Compound  Symmetry  System  Functional  Remark  Result
α-cristobalite SiO2 cut along the (101) plane and hydroxylated to 4.9 Q³ Si–OH groups per nm²  -  etch step (*O)2Si(OH)2 + H2O(g) → (*O)Si(OH)3 + *OH (H2O breaking the Si-O back bond, with a neighbouring group of the surface as the proton's relay; once the site has reacted with 1 H2O), periodic slab with a lateral area of 1.63 nm²  HSE06-D3(BJ)//r²SCAN+rVV10  r2SCAN+rVV10 missed its lab check on barriers; a higher saddle may lie on the way  activation energy Ea with respect to the adsorbed reactant state 2.05 eV; ΔE‡ measured from the separated reactants 1.37 eV; Ea,rev 1.44 eV
N2H4* → NH2NH* + H* on Cp-precovered Ir(211) (1.6 Cp/nm²)  -  simulation cell of 1.82 nm² in the surface plane  harmonic transition-state theory on RPBE//rev-vdW-DF2  any barrier to entering the layer is left out  log₁₀ of the reaction probability per gas-surface collision at 300 °C, without blocking by the layer -2.9
the reaction Cu(Cp)* → Cu* + (Cp)* on Al/Cu-terminated η2-CuAl(001) (axes b < c < a)  -  -  optB88-vdW//rev-vdW-DF2  this method puts whole depositions too far uphill  ΔE_rxn (species adsorbed separately) -0.06 eV
polar Pca2₁ phase of HfO2 with 12.5 cat.% La and F on 6.25% of anion sites  -  σ = 0, Hf28La4O60F4 SQS (one configuration), monodomain, direction 1 = longest axis, direction 3 = +P defined from the fluorite structure  r²SCAN+rVV10  not checked against measurements  elastic tensor component C11 344 GPa; elastic tensor component C22 356 GPa; elastic tensor component C33 367 GPa; elastic tensor component C23 138 GPa; elastic tensor component C13 120 GPa; elastic tensor component C12 139 GPa
oxygen interstitial close to the amorphous HfO2/amorphous InGaZn4O7 interface  -  on the a-InGaZn4O7 side, 0.5 Å from interface 1, bonds: 2 O at charge +2, 2 Hf and 1 Zn at charge -2  r²SCAN  one site in one model; the glass itself may hold the carrier; the defect moves or rebonds away from this site; its depth differs with its charge; the same calculation in HSE06 missed its lab check  (+2/0) charge transition level above the VBM of amorphous InGaZn4O7 0.11 eV
amorphous In-Zn oxide (In:Zn = 1:3)  -  O atom (bonded to 3 Zn; 3.10 Å from the defect) at an O vacancy with one H 3.4 Å away (charge -1; as H on metal; the missing O was bonded to 4 Zn; the metals nearest to the vacant site are In at 1.8 Å, Zn at 1.9 Å, Zn at 1.9 Å, Zn at 2.7 Å and Zn at 3.1 Å)  r²SCAN  not checked against measurements; a learned potential made the glass; it may ionize in a larger cell; metals trap two of the electrons, and in HSE06 such forms are almost never as stable as charge +1; without the cell's charged background, about 0.2 eV higher per unit of positive charge; with the core hole its sign may differ  initial-state O 1s core-level binding energy shift relative to the O average in the defect-free film -0.05 eV; initial-state contribution to the O 1s binding energy shift, referenced to the same atom with no defect present 0.20 eV
dissociation of adsorbed PF into adsorbed F and P on Al-terminated NiAl(100)  -  -  harmonic transition-state theory on rev-vdW-DF2  this method missed its lab check on barriers; no saddle, as the path falls straight to the products  log10 k_fwd (s⁻¹) at 200 °C 10.9; log10 k_fwd (s⁻¹) at 300 °C 11.1; log10 k_fwd (s⁻¹) at 400 °C 11.3; log10(k_rev/s⁻¹) at 300 °C, per site at unit coverages -5.5
isolated slab of 6 cation layers cleaved from bulk rutile GeO2 (P42/mnm) along the (110) plane  -  bare 2×1 supercell of 36 Å² with 1 Hf substituting for Ge, dopants at mid-film  PBEsol on r²SCAN+rVV10 geometries  not checked against measurements  solution energy (taking up monoclinic HfO2 and giving off rutile GeO2) 1.516 eV per Hf; absolute difference in vacuum-level step between the doped and undoped films 0.04 eV
a single W adatom on Al(111) under 3% of biaxial tension  -  -  r²SCAN+rVV10  functionals disagree on its spin  closest Al separation at the energetically most favourable adsorption site 2.42 Å; adatom height at the lowest-energy site, relative to the outermost atom of the clean surface 1.14 Å; adatom local spin magnetic moment, magnitude, by Hirshfeld analysis at the energetically most favourable site 1.02 μ_B
HI* dissociation into H* and I* on F-covered Ru(0001) (11.8 F atoms nm⁻²)  -  simulation cell of 1.02 nm² in the surface plane  optB88-vdW//rev-vdW-DF2  the same calculation in rev-vdW-DF2 missed its lab check on clean surfaces' barriers; the clean surface's value is doubtful  transition-state destabilization relative to the clean surface, both energies referenced to the gas (positive = less stable) 0.81 eV
Si2 V1  P6222, hexagonal  S_i migration, 3D diffusion, highest saddle, S kicking Si out of its site, S next to 2 V and 3 Si atoms  r²SCAN  -  Bader charge on S -1.68 e; V_Bader(S) 15.4 Å^3
clean TiN(100)  -  surface Ti atom (bonded to 5 N, and to Cl of the adsorbate; level with the adsorbate-free surface's top heavy atom; one of 3 alike) beside intact adsorbed MoOCl4, adsorption density 0.86 nm⁻²  RPBE ΔSCF on r²SCAN+rVV10 geometries  its lab check passed, but had no case like this; partly dissociated, with a bond stretched by over 18%; may be in another magnetic state; may include a change of magnetic state  Ti 2p3/2 CLS relative to the substrate component -0.13 eV
otherwise clean 2×2-reconstructed GaAs(111)A  -  reaction AsH2C(CH3)3(g) + CH3* → AsHC(CH3)3* + CH4(g) (exchange with a surface group; the molecule's H atom bonds to the surface group's C atom, and the rest of the molecule stays on the surface) at a surface Ga atom, next to an H-covered As atom, in-plane cell area 1.66 nm²  HSE06-D3(BJ)//r²SCAN+rVV10  not checked against measurements  E_ads before reaction (negative = bound) -1.13 eV; energy of reaction between isolated reactants and isolated products -1.19 eV; product-complex energy relative to the separated reactants (products adsorbed, not yet desorbed) -1.41 eV; energy of desorption of the gaseous product 0.22 eV
OH-terminated α-Al2O3(0001) with 15.3 bridging OH nm⁻²  -  band of the antisymmetric Mo-F stretch of F bonded to Mo (3 modes per cell) at the reacting site before the step O-MoF5* + H2O → O-MoF4(OH)* + HF (earlier: MoF6 binds at O-H and loses F as HF), lateral cell size 1.4 nm²  GGA-PBEsol  such values missed their lab check in r2SCAN+rVV10; less sure, as it couples to atoms that were held  intensity-weighted centroid of the harmonic frequencies 605 cm^-1
diamond:N (Fd-3m host, 3.12% N occupancy of the C sites, 5.5×10²¹ dopants per cm³)  -  non-SOC calculation, ordered array of charge-neutral dopants, undoped r2SCAN cell parameters, dopant point group 3m  r²SCAN  not checked against measurements; one dopant per cell can't show mixed charge states  host-band free-carrier density normalised to the dopant density 0.00
substrate-free HfO2 film 6 cation layers thick, cut parallel to the (100) plane of the antipolar Pbca crystal  -  hkl in the 10.0 × 5.2 × 5.0 Å cell setting, 2 NH3/26 Å² adsorbed on each face  one-shot HSE06 on r²SCAN+rVV10 orbitals and geometries  not checked against measurements  surface energy σ (mean of both faces, relative to the crystal and free NH3 at 0 K) 0.65 J m-2; energy with respect to the bulk monoclinic (P21/c) phase and isolated NH3 at 0 K 234.1 meV per cation
H3PO4-aided aqueous reaction of water with the SiCN model cluster Si(OH)3-N(CH3)SiH3 that breaks the Si–N bond  -  microsolvated by 3 extra waters, 1 mol/L etchant, associative route  ωB97M-V/SMD//B3LYP-D4  this method missed its lab check; another of the molecules may react from a side branch more easily; ωB97M-V's Si-N barriers are far below those from measured etch rates  overall free-energy barrier ΔG‡ (25 °C, largest climb from the reactants or any earlier minimum) 31.6 kJ mol⁻¹; log10 of the pseudo-first-order Eyring rate constant per bond in s⁻¹ at 25 °C and 1 mol/L etchant 7.3; log_10 of the second-order transition-state theory rate constant per bond in M⁻¹ s⁻¹ (25 °C, dilute limit) 7.3
gas-phase proton-transfer reaction MoCl4 + CH3CH2OH → Mo(CH3CH2O)Cl3 + HCl  -  -  ωB97M-V//ωB97X-D3(BJ)  -  ratio of the Eckart tunneling-corrected to the uncorrected rate constant for the highest TS at 100 °C 1; ratio of the Eckart tunneling-corrected to the uncorrected rate constant for the highest TS at 200 °C 1; ratio of the Eckart tunneling-corrected to the uncorrected rate constant for the highest TS at 300 °C 1; ratio of the Eckart tunneling-corrected to the uncorrected rate constant for the highest TS at 400 °C 1
layered hexagonal phase of GaN containing zinc at 25% and tin at 25% of the cation sites, constrained to stay flat  -  fully relaxed Ga24Zn12Sn12N48 supercell, one special quasi-random structure  GGA-PBEsol  not checked against measurements  total energy difference with respect to the wurtzite phase 334.8 meV per formula unit
a shorted capacitor of polar (Pca21) Hf0.5Zr0.5O2 (001) on Ti-ended TiN(111) and under Ta(110)  -  8 cation planes thick, ordered alloy, rock-salt TiN and bcc Ta strained to fit the film, abrupt single-domain model, polarization counted from cubic fluorite, polarized toward the top interface  TASK on r²SCAN+rVV10 geometries  not checked against measurements  E⊥ in the film (normal to the film plane, negative if opposing P) 4.4 MV/cm
Mo  Im-3m, cubic  F(off-centre, vacant Mo site)–S(Mo site) pair, supercell, N_sites = 108  PBEsol on rescaled r²SCAN geometries  not checked against measurements; may include binding to the vacancy beside F; the two sharing one site, which wasn't tried, may be lower; only an order of magnitude, with no vibrational entropy  log₁₀ Keq for the pairing reaction X + Y ⇌ XY at 100 °C (dilute limit, concentrations normalized per host atom) 14.8; log₁₀ Keq for the pairing reaction X + Y ⇌ XY at 400 °C (dilute limit, concentrations normalized per host atom) 8.1
step CHNH* → CH* + NH* on the θ phase of CuAl2, (101) facet, Al/Cu-terminated  -  -  optB88-vdW//rev-vdW-DF2  the same calculation in rev-vdW-DF2 missed its lab check  activation energy from the adsorbed reactant 1.25 eV
the gas-phase abstraction Sc(Me-amd)Cp2 + CH3 → Sc(CH3NC(CH3)NCH2)Cp2 + CH4  -  Me-amd: N,N'-dimethylacetamidinate  PW6B95-D3(BJ)//ωB97X-D3(BJ)  the same calculation in ωB97M-V missed its lab check on activation energies  H(TS) − H(separated reactants) at 298 K on the doublet (S = 1/2) surface 15.2 kJ mol⁻¹
GaF3(01-12) at its fivefold site  -  reaction Ga* + 3 F* + 3 CH3SH(g) → Ga vacancy + Ga(SCH3)3(g) + 3 HF(g) at a top Ga atom (originally bonded to 5 F), 2.01 nm² cell  r²SCAN+rVV10  this method missed its lab check on which materials etch  overall reaction energy per atom removed 4.28 eV